First-principles data

With r2SCAN on HSE06 geometries, we obtain for a F–vacancy defect pair (F_N–V_Ga) in wurtzite GaN (charge +1, spin 1, about Cs symmetry, nucleus: Ga with 4 N at 1.87 to 1.98 Å, 4.68 Å from the atom with the most spin) (remark: the ground state is unsure) a ⁶⁹Ga quadrupole coupling constant of -23.3 MHz and a net unpaired spin inside the atomic Voronoi polyhedron of 0.001 electrons.